Simulation summary

With PBEsol on r²SCAN geometries, we obtain for interstitial Co (Co(i)) diffusion in MoC in No. 187 a transition-state cobalt magnetic moment of 0.0 μB.
With ωB97X-D3(BJ), we obtain for gaseous ZnEt(OEt)⁻ (doublet, anion of: ethoxo(ethyl)zinc) (remark: the ion is at best metastable) a central atom–ligand distance d(Zn–C) of 2.036 Å, a Zn–O separation of 1.906 Å and a C–Zn–O angle of 121 °.
Calculations on the band of the Si-H stretch of SiH2 bonded to two Si (the lower in wavenumber of 2 such; one mode per cell) at the reacting site before the step Cl* + H* → HCl(g) (with one atom from each of two neighbouring top atoms that aren't dimerised (SiH-Cl and SiH-H); each site atom also has an outer H) on otherwise H-covered Si(001)-2×1 (2.4 nm² cell) with r²SCAN+rVV10 yield a mean length of the bonds involved in the stretch of 1.492 Å and a Cartesian interatomic force constant along the bond of 15.9 eV/Å².
Calculations on the gas-phase dissociative electron attachment e⁻ + Ru(CO)3(N2) → Ru(CO)3⁻ + N2 with r²SCAN-D4//ωB97X-D3(BJ) (remark: not checked against measurements) yield a thermochemical threshold E_th(0 K) of -1.00 eV.
Calculations on gaseous ZrCl3(NHtBu) (name: (tert-butylamido)trichlorozirconium) with binary-encounter-Bethe (BEB) theory on Hartree-Fock orbitals with an ωB97M-V threshold (remark: not checked against measurements; Hartree-Fock's electronic state may differ from DFT's) yield a maximum total electron ionization cross section σ_max of 24.7 Å² and an electron energy at which the ionization cross section peaks of 76 eV.
Calculations on near-interfacial V_O defect with one F atom added, a-HfO2 on a-In2O3 (depth in a-In2O3 = 1.3 Å, relative to interface 1) with HSE06 (remark: one site in one model; a nearby site is lower; a lower state of another sort isn't counted; a lower structure may be missing; not checked against measurements) yield a binding energy E_b referenced to an isolated F atom, positive for a bound state, for the Fermi level at the valence band maximum of amorphous In2O3 of 2.28 eV, a binding energy of F relative to a free F atom (positive if bound), Fermi level at midgap of amorphous In2O3 of 3.30 eV and a F binding energy with E_F at the conduction band edge of a-In2O3 (free-atom reference, positive = bound) of 4.32 eV.
Calculations on the band of the antisymmetric C-H stretch of CH3 bonded to N (6 modes per cell) at the reacting site after the step Ge-H* + Hf(NEtMe)4 → Ge-Hf(NEtMe)3* + HNEtMe on dimerized Ge(100) slab (2×1 reconstruction, one terminal H per dimer atom) (cell covering 1.3 square nanometres) with PBEsol (remark: not checked against measurements; the product may have lower forms; rough, from few k-points) yield an IR band intensity per simulation cell (sum over both field directions parallel to the surface) of 450 km/mol.
Calculations on beta-MoB in No. 63 (at the r2SCAN equilibrium geometry, lattice constants ordered c < a < b) with r²SCAN with spin–orbit coupling yield a ⟨v_F⟩ of 6.94 ×10⁵ m/s.
Calculations on a F-on-O substitution in beta-Ga2O3 (O site, CN = 3, incl. 2 Ga_oct, q = +1, N_def = 1×10^20 cm^-3, free-carrier scattering omitted) with r²SCAN + T-matrix and Boltzmann transport (remark: this method missed its lab check on dopants that give free carriers; the longest shear waves are probably too slow) yield a mean phonon-defect scattering rate at 1 THz (mass perturbation only) of 0.00014 ns⁻¹.
Calculations on adsorption system of SbBr3 on hydroxylated Al2O3(0001) (α phase), 15.3 bridging OH nm^-2 (0.73 intact molecules per nm²) with ωB97M-V//r²SCAN+rVV10 (remark: not checked against measurements) yield a binding energy to the surface (negative if bound) of -1.19 eV.
Calculations on the bcc W(110)/C40 NbSi2(0001) interface (layers listed bottom to top, 11:4 commensurate supercell, up to 2.1% strain, close-packed directions misaligned by 11° between successive crystals) with PBEsol + Landauer transport (remark: the same calculation in r2SCAN missed its lab check on sharp joins of pure metals; an idealized interface) yield a specific resistance of 2.68 fΩ m², an average reflection probability R for electrons incident from the lower W side of 75.2 %, a mean backscattering probability for electrons from the upper NbSi2 of 40.3 % and an area-normalised Landauer conductance, G/A of 0.2156 ×10¹⁵ S/m².
Calculations on Ga on the Zn site neighboring a N-on-O substitution in InGaZnO4 in No. 10 (Ga and Zn ordered in rows, charge +1, spin 1/2, on the O site with 2 Ga and 2 Zn at a mean 2.03 Å, about Cs symmetry, nucleus: O with 2 Ga at 1.89 to 2.17 Å and 2 Zn at 1.96 to 1.99 Å, 2.79 Å from the atom with the most spin, mean of 2 alike) with DD-PBE0 on HSE06 geometries (remark: the sign means little, as η is near 1) yield a quadrupolar coupling constant χ of oxygen-17 of 2.54 MHz.